| compound | space group | system | theory | formation energy [eV/atom] |
|---|---|---|---|---|
| Rh₄Ru₇Li | No. 187 | no spin | r²SCAN | -0.02 |
| IrInNa₂S₄ | No. 10 | - | r²SCAN | -0.96 |
| Cu₂SrSiTe₄ | No. 121 | - | HSE06+D3 | -0.53 |
| RuB | P63/mmc | - | r²SCAN | -0.18 |
| Mg2Hf2Te4IBr3 | P3m1 | - | r2SCAN+D4 | -1.28 |
| Sc₃H₂S₂ | No. 166 | - | r²SCAN | -1.52 |
| Mg2CdTe3 | Imm2 | - | r2SCAN+rVV10 | -0.86 |
| AlLaBaO₄ | No. 19 | - | r²SCAN | -3.43 |
| SiS2F12 | R-3 | - | HSE06+D3 | -2.23 |
| Nb₂Ta₃C₄N | No. 12 | - | r²SCAN | -0.78 |
| In₉Cu₃Se₁₄ | No. 1 | - | r²SCAN | -0.61 |
| ZnCdTeS | No. 156 | - | HSE | -0.70 |
| In₂ZnRbP₃ | No. 131 | - | r²SCAN | -0.42 |
| Hf₅ScN₅ | No. 12 | - | r²SCAN | -1.82 |
| FeMn₅As₂Se₂ | No. 99 | - | r²SCAN | -0.42 |
| AlTa₅Ge₂ | No. 140 | - | r²SCAN | -0.41 |
| WNb₄Ti₃C₈ | No. 166 | - | r²SCAN | -0.71 |
| Cs2HfWB2O9 | P212121 | - | r²SCAN | -2.73 |
| ZrPd2 | I4/mmm | - | r²SCAN | -0.79 |
| Sn₃TiO₈ | No. 71 | - | HSE | -2.03 |
| PtBa₃S₂ | No. 139 | - | r²SCAN | -1.87 |
| Ga₂ZnCo | No. 136 | - | r²SCAN | -0.17 |
| CdAl3Sb4 | I-42m | - | r²SCAN | -0.15 |
| MgBa₄Ge₂N₆ | No. 70 | - | r²SCAN | -0.75 |
| VTi₂C₃ | No. 71 | - | r²SCAN | -0.83 |
| Sn₂LaBaO₆ | No. 155 | - | r2SCAN+rVV10 | -2.53 |
| Ba2BiAlO6 | R-3m | - | r²SCAN | -2.42 |
| Zr₄B₂BiS | No. 187 | - | r²SCAN | -1.02 |
| RbNbSe2 | P63/mmc | - | r2SCAN+rVV10 | -1.16 |
| Mg3GeTe | R3m | - | r2SCAN+rVV10 | -0.55 |
| ZnIr₂NiLi₂ | No. 38 | - | r²SCAN | -0.18 |
| CaLaZnNbN4 | I-4 | - | r²SCAN | -1.12 |